Calculated properties

C7H8O5 (C2/c, #15)
functional: HSE
calculated E_gap: 5.38 eV